Calculated properties

| compound | space group | case | method | remark | result |
|---|---|---|---|---|---|
| 1T-hafnium(IV) sulfide | P$\bar{3}$m1, trigonal | As in an interstitial position | HSE | the guest may have taken a host atom's site | distance between As and its nearest neighbor S in the +3 charge state 2.29 Å |
| 2H-tungsten(IV) sulfide | P6$_3$/mmc, hexagonal | As in an interstitial position | r2SCAN+rVV10 | this charge state isn't settled | distance between As and its nearest neighbor S in the +1 charge state 2.48 Å |
| zinc-blende ZnS | - | As replacing S | HSE | - | distance between As and its nearest neighbor S in the +2 charge state 2.29 Å; As off-site displacement, q = +2 0.61 Å; distance between As and its nearest neighbor Zn in the +1 charge state 2.43 Å; As off-site displacement, q = +1 0.08 Å; distance between As and its nearest neighbor Zn in the 0 charge state 2.37 Å; As off-site displacement, q = 0 0.07 Å |